chi-WCo$_{3}$ (-3% [0001] uniaxial strain, lateral dimensions fixed) was studied in r2SCAN meta-GGA, where its lowest optical phonon frequency at Γ (imaginary shown as negative) equals 107.2 cm^-1.
Within HISS, intermetallic Ta$_{2}$IrCo$_{3}$ (R$\bar{3}$m, rhombohedral) (remark: doubtful: the cells may be in different spin or electronic states, so their differences needn't come from the stated change) is found to have a lowest optical phonon frequency at Γ (imaginary shown as negative) of 107.2 cm^-1.
Within HSE06+D3, In2Br4ICl (Cm) (on the lattice of Sc2Br4ICl) is found to have a lowest optical phonon frequency at Γ (imaginary shown as negative) of 50.64 cm^-1.
Within GFN1-xTB (tight binding), Si$_{2}$Ge$_{3}$C (Imm2, orthorhombic) ([010], [100] shear strain component = +2.25%) is found to have a lowest optical phonon frequency at Γ (imaginary shown as negative) of 73.15 cm^-1.
LaInS2 (Pmma) was studied in r2SCAN meta-GGA, where its lowest optical phonon frequency at Γ (imaginary shown as negative) equals -85.71 cm^-1.
Within r2SCAN meta-GGA, Tl$_{2}$H$_{2}$I$_{3}$Br (Fmm2, orthorhombic) (-0.5% isotropic strain within the (001) plane) is found to have a lowest optical phonon frequency at Γ (imaginary shown as negative) of 19.68 cm^-1.
HgCd$_{4}$SeTe$_{4}$ (R3m, rhombohedral) (+0.75% isotropic strain within the (0001) plane) was studied in r2SCAN meta-GGA, where its lowest optical phonon frequency at Γ (imaginary shown as negative) equals 18.03 cm^-1.
cadmium metastannate (CdSnO$_{3}$) (Cmcm, orthorhombic) (cell parameters taken from SrSnO$_{3}$) was studied in HSE06 hybrid DFT, where its lowest optical phonon frequency at Γ (imaginary shown as negative) equals -35.97 cm^-1.
Within DFT-LDA, HfSn$_{2}$O$_{6}$ (hafnium tin oxide) (P$\bar{3}$1m, trigonal) (+2.4% [0001] uniaxial strain, lateral dimensions fixed) is found to have a lowest optical phonon frequency at Γ (imaginary shown as negative) of 88.13 cm^-1.
Within PET-OMAD-S (machine-learned potential), FeNi3Al4 (P4/mmm) is found to have a lowest optical phonon frequency at Γ (imaginary shown as negative) of 121.4 cm^-1.
intermetallic Pd$_{2}$Tl$_{3}$ (P$\bar{3}$m1, trigonal) (-2.4% (10$\bar{1}$0) biaxial strain, out-of-plane dimension fixed) was studied in HSE06 hybrid DFT, where its lowest optical phonon frequency at Γ (imaginary shown as negative) equals 61.79 cm^-1.
tellurium (Te) (P3$_{1}$21, trigonal) (+0.5% uniaxial deformation along [0001]) was studied in PBEsol+D3 (remark: doubtful: it relaxed to a cell whose proportions differ from the given one's by over 8%), where its lowest optical phonon frequency at Γ (imaginary shown as negative) equals 81.85 cm^-1.
LaIr$_{2}$SiAs (I4mm, tetragonal) was studied in PET-OMAD-S (machine-learned potential), where its lowest optical phonon frequency at Γ (imaginary shown as negative) equals 86.70 cm^-1.
Within rVV10, C$_{5}$H$_{3}$ClN$_{2}$O$_{2}$ (P1, triclinic) (at a pressure of 2 GPa) is found to have a lowest optical phonon frequency at Γ (imaginary shown as negative) of 74.14 cm^-1.
magnesium orthosilicate (Mg$_{2}$SiO$_{4}$) (Cmc2$_{1}$, orthorhombic) (at a pressure of 10 GPa) was studied in r2SCAN meta-GGA, where its lowest optical phonon frequency at Γ (imaginary shown as negative) equals 111.9 cm^-1, its average electronic part of the relative permittivity equals 3.054 and its polarization-averaged long-wavelength refractive index equals 1.748. Measurements on Mg2SiO4 (olivine) at ambient pressure find a refractive index of 1.651 (at 589 nm, mean index).
Within DFT (PBEsol), ScInAlN$_{3}$ (scandium indium aluminum nitride) (P3m1, trigonal) (-1.5% uniaxial deformation along [1$\bar{1}$00]) is found to have a lowest optical phonon frequency at Γ (imaginary shown as negative) of 130.4 cm^-1, a κ$_{l}$,avg (300 K) of 10.04 W/(m K), a κ$_{lat}$ ⊥ c at room temperature of 10.82 W/(m K), a c-axis lattice thermal conductivity at room temperature of 8.490 W/(m K) and an orientation-averaged phonon thermal conductivity at room temperature for isotopically pure material of 10.05 W/(m K).